Experimentally, unstrained Nb2O5 (B, C2/c) has a refractive index of 2.64 (at 632.8 nm). Nb2O5 (C2/m) (+1.6% uniaxial strain along [100], other dimensions held) was studied in DFT (PBEsol), where its lowest zone-centre optic mode frequency (negative when imaginary) equals 106.4 cm-1, its ⟨ε∞⟩ equals 4.265 and its n_avg (long-wavelength limit, mean over directions) equals 2.065.
AgMn2InTe4 (I-42m) (+1.5% biaxial strain parallel to (001), zero out-of-plane strain) was studied in DFT (PBEsol), where its lowest zone-centre optic mode frequency (negative when imaginary) equals 39.42 cm-1.
Within DFT (r2SCAN), PbGe8Si3 (P3m1) (+1.5% shear, axes [1-100] and [11-20]) is found to have a lowest zone-centre optic mode frequency (negative when imaginary) of 33.57 cm-1.
SrNiCu2 (R3m) was studied in hybrid DFT (HSE06), where its lowest zone-centre optic mode frequency (negative when imaginary) equals 62.99 cm-1.